First-principles data

Ni4O3 [P2/m] was studied in r2SCAN, where its computed energy gap equals 0.0 eV.

Sr4Ba3IClF12 [P-6] was studied in r2SCAN, where its mass per unit volume equals 5.03 g/cc and its E_coh equals 5.19 eV per atom.